Simulation summary

compound & space group & case & measured & theory & remark & calculated E_gap [eV] \\
\hline
K2EuGeSe5 & P21/c & - & band gap 1.84 eV (monoclinic) & HSE06+D3 & - & 1.87 \\
rock-salt dysprosium monoarsenide & - & using the r²SCAN-relaxed structure & - & HISS & 4f levels left out & 0.00 \\
Ag3PO4 & P-43n & on the r2SCAN structure & - & HISS & - & 2.64 \\
K2Ca(CO3)2 & R-3m & - & - & r²SCAN0 & - & 7.44 \\